Calculated properties

one Sn atom on free-standing monolayer h-BN with a four-atom hole (one N and its three neighbours) whose 6 rim atoms each carry one H, at the transition state for passing through / r2SCAN+rVV10 / perpendicular distance from the mid-plane of the sheet 0.48 angstrom / q_Bader(Sn) 0.05 e / atomic moment of tin by Hirshfeld analysis 0.00 Bohr magnetons / net spin moment 0 Bohr magnetons / nearest-neighbour Sn–H distance 2.28 angstrom / nearest-neighbour Sn–N distance 2.44 angstrom